Simulation summary

N12 gives PdAgZn2 in Fm-3m an atomic volume of 14.7 Å³ per atom. r2SCAN+rVV10 predicts that Au₂NiPt in P2/m has an atomic volume of 15.3 Å³ per atom.